First-principles data

- monoclinic Na2SnS3 [C2/m]: the study of doping limits (r²SCAN+rVV10, against HSE06's band edges) p-type doping limit above the valence-band top 0.55 eV, n-type doping limit below the conduction-band bottom -0.24 eV, higher doping limit 0.55 eV
- triclinic Li4Mg2GeSi3Te4S8 [P1]: the study of doping limits (r²SCAN, against HSE06's band edges) p-type doping limit above the valence-band top 1.18 eV, n-type doping limit below the conduction-band bottom 0.88 eV, lower doping limit 0.88 eV
- rhombohedral In2(CN2)3 [R-3c]: the study of doping limits (r²SCAN, against HSE06's band edges) p-type doping limit above the valence-band top 1.37 eV, n-type doping limit below the conduction-band bottom -0.36 eV
- tetragonal CdZn4Se5 [I-4]: the study of doping limits (r²SCAN, against HSE06's band edges) p-type doping limit above the valence-band top -0.39 eV, n-type doping limit below the conduction-band bottom -0.29 eV, higher doping limit -0.29 eV